Simulation summary

| compound | system | method | remark | quadrupole coupling C_Q of ¹¹⁵In [MHz] |
|---|---|---|---|---|
| amorphous In-Ga oxide (In:Ga = 2:1) | In atom (bonded to 6 O; 2.38 Å from the defect) at an O vacancy (charge +2; the missing O was bonded to 2 In and 2 Ga; nearest metals Ga at 2.3 Å, Ga at 2.3 Å, In at 2.4 Å, In at 2.4 Å and In at 3.6 Å) | HSE06 on r²SCAN geometries | such values missed their lab check, which had only other elements; a learned potential made the glass | 197 |